Simulation summary

Calculations on an O atom (bonded to 3 In and 1 Ga; to 2 In and 1 Ga without the defect; 2.66 Å from the defect) at an O vacancy holding two H (charge +2; as one H on metal and a hydroxyl; the missing O was bonded to 2 In and 1 Ga; nearest metals Ga at 1.8 Å, In at 2.3 Å, In at 2.4 Å, Ga at 3.2 Å and In at 3.4 Å) in amorphous InGaZnO4 of low density (5.24 g/cm³) with r²SCAN (remark: not checked against measurements; a learned potential made the glass; without the cell's charged background, about 0.2 eV higher per unit of positive charge; with the core hole its sign may differ) yield an initial-state O 1s core-level binding energy shift relative to the O average in the defect-free film of 0.61 eV and an initial-state oxygen 1s core-electron binding energy minus that of the same atom without the defect of 0.83 eV.